Zn<sub>17</sub>Lu<sub>2</sub> (R-3m, rhombohedral), r2SCAN structure; HSE06 + Boltzmann transport with a constant relaxation time (remark: the same calculation in r2SCAN missed its lab check on Hall coefficients for a constant mean free path; the mean Hall coefficient's sign depends on the scattering that is assumed); initial slope dρ_H/dB of the ordinary Hall resistivity for B ∥ a at 295 K (negative if electron-like): -0.651 ×10⁻¹⁰ m³/C; 295 K low-field ordinary Hall coefficient (B along c, electrons negative, holes positive): 0.317 ×10⁻¹⁰ m³/C; direction-averaged initial slope dρ_H/dB of the ordinary Hall resistivity at 295 K (negative if electron-like): -0.328 ×10⁻¹⁰ m³/C
Sn<sub>2</sub>Hg<sub>2</sub>Sr (C2/m, monoclinic), r2SCAN structure, axes b < c < a; PBEsol + Boltzmann transport with a constant relaxation time (remark: the same calculation in r2SCAN missed its lab check on Hall coefficients for a constant mean free path; a component's sign depends on the scattering that is assumed); direction-averaged initial slope dρ_H/dB of the ordinary Hall resistivity at 295 K (negative if electron-like): -7.12 ×10⁻¹⁰ m³/C
MgZn2-type Ru<sub>2</sub>Zr, r2SCAN structure; HSE06 + Boltzmann transport with a constant relaxation time (remark: the same calculation in r2SCAN missed its lab check on Hall coefficients for a constant mean free path; the mean Hall coefficient's sign depends on the scattering that is assumed); initial slope dρ_H/dB of the ordinary Hall resistivity for B ∥ a at 295 K (negative if electron-like): -0.621 ×10⁻¹⁰ m³/C; 295 K low-field ordinary Hall coefficient (B along c, electrons negative, holes positive): -1.54 ×10⁻¹⁰ m³/C; direction-averaged initial slope dρ_H/dB of the ordinary Hall resistivity at 295 K (negative if electron-like): -0.927 ×10⁻¹⁰ m³/C
HfV2H4 (I41/a), r2SCAN structure; r2SCAN with spin–orbit coupling + Boltzmann transport with a constant relaxation time (remark: the same calculation in r2SCAN missed its lab check on Hall coefficients for a constant mean free path); initial slope dρ_H/dB of the ordinary Hall resistivity for B ∥ a at 295 K (negative if electron-like): -0.031 ×10⁻¹⁰ m³/C; 295 K low-field ordinary Hall coefficient (B along c, electrons negative, holes positive): -1.41 ×10⁻¹⁰ m³/C; direction-averaged initial slope dρ_H/dB of the ordinary Hall resistivity at 295 K (negative if electron-like): -0.491 ×10⁻¹⁰ m³/C